| formula | space group | system | theory | remark | result |
|---|---|---|---|---|---|
| barium iridium platinum oxide (BaIrPtO₆) | P312, no. 149 | neutral interstitial Ba (Baᵢ), calculated in a cell of 27 atoms | B3LYP | doubtful: the run may have ended in a false, metastable or unconverged electronic or spin state | theoretical gap between filled and empty levels 0.000 eV |
| ordered Rb₂Cd₀.₅Zn₀.₅Sn | C2/m, no. 12 | In replacing Zn (In_Zn), 1-in-4 replacement | LDA | - | theoretical gap between filled and empty levels 0.000 eV |
| chalcopyrite CdSiP₂ | - | Pd replacing Cd (Pd_Cd), 1-in-10 replacement | GGA-PBEsol | - | theoretical gap between filled and empty levels 0.339 eV |
| In₃PAsSb | P4̄m2, no. 115 | - | vdW-DF3-opt2 | - | theoretical gap between filled and empty levels 0.000 eV |
| Ga₅AlAs₂Sb₄ | Cm, no. 8 | neutral Sb-site vacancy (V_Sb) (site 4 of 4), calculated in a cell of 36 atoms | GGA-PBEsol | - | theoretical gap between filled and empty levels 0.000 eV |
| monoclinic Ag₂CO₃ | - | Pt replacing Ag (Pt_Ag), 1-in-12 replacement | DD-r²SCANH | - | theoretical gap between filled and empty levels 1.847 eV; net spin moment of the cell 1 μB; largest spin moment on one atom 0.498 μB |
| AsS | P212121 | neutral As interstitial, 32-atom cell | HISS | - | theoretical gap between filled and empty levels 1.349 eV; net spin moment of the cell 1 μB; largest spin moment on one atom 0.331 μB |
| CoSb2-type IrN₂ | - | C replacing N (C_N) (site 2 of 2), 1-in-24 replacement | GGA-PBEsol | - | theoretical gap between filled and empty levels 0.000 eV |
| yttrium scandium indium nitride (YSc₅InN₇) | R3m, no. 160 | Mn replacing Sc (Mn_Sc) (site 2 of 5), 1-in-15 replacement | HSE | - | theoretical gap between filled and empty levels 1.180 eV; net spin moment of the cell 4 μB; largest spin moment on one atom 3.729 μB |
| Ag2CuPTe4 | I-4 | Au substituting for Cu, 1 in 4 | TM | - | theoretical gap between filled and empty levels 0.028 eV |
| GeSe2 | I-42d | W substituting for Ge, 1 in 10 | GW (G₀W₀@r²SCAN) | - | theoretical gap between filled and empty levels 1.206 eV |
| molybdenum vanadium telluride (MoVTe₄) | P3̄m1, no. 164 | Al replacing vanadium (Al_V), 1-in-6 replacement | r²SCAN+rVV10 | doubtful: the moment doesn't fit the electron count, so bands are partly filled on this k-mesh | theoretical gap between filled and empty levels 0.000 eV |
| ordered InP₀.₈₇₅Sb₀.₁₂₅ | R3m, no. 160 | neutral interstitial Cu (Cuᵢ), calculated in a cell of 48 atoms | r²SCAN | - | theoretical gap between filled and empty levels 0.000 eV |
| radium palladium oxide (RaPdO₂) | Cmcm, no. 63 | neutral O-site vacancy (V_O), calculated in a cell of 32 atoms | LDA | - | theoretical gap between filled and empty levels 0.021 eV |
| Pu₂O₂S | P3̄m1, no. 164 | - | HSE03 | - | theoretical gap between filled and empty levels 0.034 eV; largest spin moment on one atom 4.929 μB |
| yttrium copper selenide (YCuSe₂) | P3m1, no. 156 | neutral Se-site vacancy (V_Se) (4-fold site), calculated in a cell of 36 atoms | DD-RSH-CAM | doubtful | theoretical gap between filled and empty levels 2.201 eV |
| ScSi₂TaO₈ | I4̄, no. 82 | Hf replacing Sc (Hf_Sc), 1-in-4 replacement | HSE | - | theoretical gap between filled and empty levels 0.000 eV; net spin moment of the cell 1 μB; largest spin moment on one atom 0.137 μB |
| ordered GaTe₀.₅Se₀.₃₇₅S₀.₁₂₅ | P1, no. 1 | Pb replacing Ga (Pb_Ga) (site 3 of 8), 1-in-16 replacement | HSE06+D3(BJ) | - | theoretical gap between filled and empty levels 0.000 eV |
| magnesium tin oxide (MgSn₇O₈) | I4mm, no. 107 | Al replacing Sn (Al_Sn) (site 4 of 7), 1-in-14 replacement | HSE06+D3(BJ) | - | theoretical gap between filled and empty levels 0.000 eV |
| Sr₃SiCl₂ | C2/m, no. 12 | S replacing Cl (S_Cl), 1-in-10 replacement | SCAN+rVV10 | - | theoretical gap between filled and empty levels 0.000 eV |
| ordered Mg₀.₂₅Hg₀.₁₂₅Zn₀.₆₂₅S | P3m1, no. 156 | P replacing S (P_S) (site 3 of 8), 1-in-24 replacement | B1WC | - | theoretical gap between filled and empty levels 0.000 eV |
| Mg2VI6 | P-1 | S substituting for I (next to 3 Mg), 1 in 24 | HSE06+D3(BJ) | - | theoretical gap between filled and empty levels 1.228 eV; net spin moment of the cell 11 μB; largest spin moment on one atom 2.792 μB |
| In₃As₂Sb | P6₃mc, no. 186 | neutral As-site vacancy (V_As) (site 1 of 2), calculated in a cell of 36 atoms | GGA-PBEsol | - | theoretical gap between filled and empty levels 0.000 eV |
| ordered CdS₀.₂Te₀.₈ | Cm, no. 8 | Se replacing Te (Se_Te) (site 2 of 4), 1-in-12 replacement | LDA | - | theoretical gap between filled and empty levels 0.069 eV |
| Rb₂Sr₄Bi₂O₉F | Pmmm, no. 47 | middle pair | TPSSh | doubtful: the cell's symmetry or starting geometry may have kept it from a lower structure | theoretical gap between filled and empty levels 0.318 eV |
| Ga₃PAs₂ | P3m1, no. 156 | neutral As-site vacancy (V_As) (site 1 of 4), calculated in a cell of 36 atoms | B1WC | doubtful: the step to a band edge, which was taken from another method's bands, may not hold here | theoretical gap between filled and empty levels 0.000 eV |
| sodium barium iridium hydride (NaBaIrH₆) | F4̄3m, no. 216 | Ru replacing Ir (Ru_Ir), 1-in-4 replacement | LAK | doubtful: the run may have ended in a false, metastable or unconverged electronic or spin state | theoretical gap between filled and empty levels 0.000 eV |
| ordered Ge₀.₀₆₂₅Si₀.₉₃₇₅ | Pmm2, no. 25 | neutral Si-site vacancy (V_Si) (site 8 of 11), calculated in a cell of 32 atoms | LDA | - | theoretical gap between filled and empty levels 0.000 eV |
| Ga₅Al₂P₄Sb₃ | Cm, no. 8 | neutral Ga-on-P antisite defect (Ga_P) (site 1 of 4), calculated in a cell of 42 atoms | HSE | doubtful: the moment doesn't fit the electron count, so bands are partly filled on this k-mesh | theoretical gap between filled and empty levels 0.000 eV; net spin moment of the cell 1 μB; largest spin moment on one atom 0.190 μB |
| PdCuGaO4 | Imma | neutral Pd vacancy, 28-atom cell | LDA | - | theoretical gap between filled and empty levels 0.000 eV |
| In2Al4N3P3 | P3m1 | neutral Al vacancy (site 3 of 4), 48-atom cell | r²SCANh | - | theoretical gap between filled and empty levels 0.000 eV |
| ordered ZnSnAs₀.₅Sb₁.₅ | C2, no. 5 | Te replacing Sb (Te_Sb) (site 1 of 2), 1-in-12 replacement | r²SCAN | - | theoretical gap between filled and empty levels 0.000 eV |